Simulation summary

When magnesium nickel hydride (space group Imm2, #44) is calculated with r2SCAN meta-GGA, the heat of formation is -0.3 eV/atom.
We ran r2SCAN meta-GGA on Sc2SeS (space group R3m, #160) and found that its heat of formation is -2.0 eV/atom.
We ran DFT (PBEsol) on the (10-12) surface of Zr2PbC MAX phase and found that its workfunction is 3.4 eV.
We ran the RPA on formation and cohesion (on r2SCAN's orbitals) on LaMgAg (space group P-62m, #189) and found that its formation energy E_f at the RPA level is -0.23 eV/atom.
We ran r2SCAN meta-GGA on V2Rh5Si (space group Pbam) and found that its bulk modulus K is 251 GPa.
When Cu2Mn3O8 (space group C2/m, #12) is calculated with PBEsol+DMFT at 600 K, the spectral weight on magnetic ions normalised to the total at the poorer edge of the DMFT energy gap, assigned 0 if there is no gap or a broad band sets it is 40 % and the mean long-time local moment on manganese in dynamical mean-field theory is 2.92 Bohr magnetons.
When BaCa2O3 (space group P-3m1, #164) is calculated with r2SCAN meta-GGA, the bulk modulus K is 98 GPa.
We ran r2SCAN, harmonic on Nb4N5 (space group I4/m) and found that its minimum optical phonon frequency at q = 0 (r2SCAN, imaginary given as negative) is 126 1/cm, its highest Γ-point phonon frequency without LO-TO splitting (r2SCAN) is 650 1/cm, its lowest cell-doubling phonon frequency (r2SCAN, negative if imaginary) is 95 1/cm, its softest unstable phonon frequency calculated with the r2SCAN functional (negative, or 0 if there is none) is 0 1/cm, its maximum phonon energy ħω_max (r²SCAN) is 678 1/cm and its r2SCAN phonon frequency averaged over all modes is 376 1/cm.
When SrPt4Ge2 (space group P42/mnm, #136) is calculated with r2SCAN meta-GGA, the net magnetization is 0.0 μB per atom.
When SrMo2O4 (space group I41/amd, #141) (u: 4.0, double counting: following, bands: r2scan, kelvin: 600) is calculated with r2SCAN+DMFT at 600 K with U = 4 eV, the spectral weight on magnetic ions normalised to the total at the poorer edge of the DMFT energy gap, assigned 0 if there is no gap or a broad band sets it is 82 %.
When Y6Ir5 (space group Immm) is calculated with r2SCAN meta-GGA, the net magnetization is 0.0 μB per atom.
We ran r2SCAN+rVV10 on the (310) surface of Cs4InI5 (space group I4) and found that its γ_surf is 0.2 J m-2.
We ran the RPA on a reaction (on r2SCAN's orbitals, with some energies from r2SCAN) on CuTaO3 (space group C2/m, #12) (remark: from its rivals) and found that its RPA-calculated mean Li half-cell voltage on discharge to 0.05 V is 1.09 V.
When Gd2CoOs3Ge4 (space group P-4m2, #115) is calculated with r2SCAN meta-GGA (remark: the magnetic order is undecided), the net magnetization is 0.0 μB per atom.
When FeCoB2 (space group Pmc21) is calculated with r2SCAN+DMFT at 600 K with a fixed double counting, the spectral weight on magnetic ions normalised to the total at the poorer edge of the DMFT energy gap, assigned 0 if there is no gap or a broad band sets it is 0.00 %.
We ran r2SCAN meta-GGA on the (10-11) surface of HfZn3Ga3 (space group R-3m) and found that its γ_surf is 1.3 J m-2.
We ran r2SCAN meta-GGA on Li3SrCuN2 (space group Imma, #74) and found that its bulk modulus K is 69 GPa.
We ran PBEsol+DMFT at 600 K with a fixed double counting on orthorhombic MnCoSi (space group Pnma, #62) and found that its spectral weight on magnetic ions normalised to the total at the poorer edge of the DMFT energy gap, assigned 0 if there is no gap or a broad band sets it is 0.00 % and its mean long-time local moment on manganese in dynamical mean-field theory is 2.94 Bohr magnetons.
When Ho3Ga5O12 (space group Ia-3d) is calculated with G0W0@r2SCAN (remark: 4f levels left out), the minimum over k of E_c(k) − E_v(k) in r2SCAN-based G0W0 is 6.04 eV and the energy difference between the lowest direct and fundamental quasiparticle gaps (G₀W₀, r²SCAN starting point) is 0.00 eV.
When TiV2O4 (space group Imma, #74) is calculated with r2SCAN+U, the volume per atom is 11 Å^3/atom.
We ran r2SCAN meta-GGA on the (11-3) surface of Zn2TeS (space group Cm, #8) and found that its γ_surf is 0.4 J m-2.
When Ti8O13 (space group C2/m, #12) is calculated with r2SCAN meta-GGA (remark: the magnetic order is undecided), the net magnetization is 0.1 μB per atom.
When the (11-1) surface of K2Pb2Se3 (space group C2/c, #15) is calculated with r2SCAN+rVV10, the γ_surf is 0.3 J m-2.
When SnWO4 (space group Pnna) is calculated with GW (G0W0@HSE06), the theoretical bandgap is 2.8 eV. When SnWO4 (Pnna) is measured, the band gap is 1.7 eV (α (orthorhombic), indirect, approximate).